V2NbTaN4 (space group Pmm2) (+3% equibiaxial strain in (001), other strain components zero) was studied in PBE+SOC, where its calculated band gap equals 0.0 eV.
Within PBE+U, Ti2MnCdO6 (space group Pmc21) is found to have a volume of 11 Å³ per atom.
Within r²SCAN+D3(BJ), Sn2SiGeO8 (space group Pmmm) is found to have a hole mass (harmonic mean over directions) of 1.735 m_e.
Within CHGNet 0.3.0 (machine-learned potential), CuRh (space group P-6m2) ((0001) in-plane biaxial strain of +2%) is found to have a volume of 13 Å³ per atom.
Within vdW-DF-cx, Co3PtGeSi3 (space group Pm) ((001) in-plane biaxial strain of +2.4%) is found to have a calculated band gap of 0.0 eV.
Within DFT-r2SCAN, NbTaK2O6 (space group R3m) is found to have a mean electron effective mass of 0.65 electron masses.
Within WC, Al2NP (space group P3m1) is found to have a calculated band gap of 0.0 eV.
Ti2ZrPb3O9 (space group Pm) (uniaxial strain ε = -1.5% along [010]) was studied in DFT-HSE06, where its calculated band gap equals 3.3 eV.
RuWO4 (space group Cmmm) ((010) in-plane biaxial strain of +2%) was studied in DFT-PBE, where its density of states within about 0.2 eV of the Fermi level equals 0.460 states/eV per atom, its energy relative to the unstrained cell equals 16.64 meV/atom and its mean in-plane stress, positive in tension equals 11.04 GPa.
Fe4Co3Ni (space group P4/mmm) was studied in EAM (force field), where its volume equals 11 Å³ per atom.
Within DFT-PBE, MoW3O12 (space group P4/mmm) (remark: doubtful: the gap is so narrow that the bands may be crossed or inverted) is found to have a calculated band gap of 0.1 eV.
Within LAK, NbTa5Sb2 (space group P-4m2) ((001) in-plane biaxial strain of +2%) is found to have a density of states within about 0.2 eV of the Fermi level of 0.365 states/eV per atom, an energy relative to the unstrained cell of 18.75 meV/atom and a mean in-plane stress, positive in tension of 7.585 GPa.
TiNi15Al4 (space group P4/mmm) (+1.5% biaxial strain in the (110) plane, other dimensions held) was studied in DFT-PBEsol, where its mean distance to the nearest neighbour equals 2.497 Å, its shortest distance from Al to its first shell of neighbours equals 2.497 Å and its longest distance from Al to its first shell of neighbours equals 2.535 Å.
Within DFT-r2SCAN, AlCu2Ag (space group R3m) (pressurized to 3 GPa) is found to have a change in volume of -2.100 %.
CdMnZnS3 (space group Imm2) (+0.75% biaxial strain in the (001) plane) was studied in PBE+U, where its net magnetic moment equals 0.0 μB per atom.
Zn3CaS4 (space group Amm2) was studied in HSE06@PBE, where its calculated band gap equals 3.0 eV.